Formula; Case; Method; Remark; O K-edge XAS onset shift vs. the same atom in the defect-free structure [eV]; O K-edge XANES centroid shift (same atom, with defect minus without) [eV]
InGaZnO4 in the amorphous phase; "O atom (of a hydroxyl; neighbours Zn at 1.99 Å (which has 4 O), Zn at 2.04 Å (6 O), In at 2.15 Å (6 O); H at 1.007 Å; 1.01 Å from the defect) at interstitial H (charge +1; as a hydroxyl; nearest metals Zn at 2.3 Å, Zn at 2.3 Å, Zn at 2.6 Å, Zn at 2.6 Å and In at 2.8 Å)"; r2SCAN with a full core hole; "such values missed their lab check; a learned potential made the glass"; 1.86; 1.43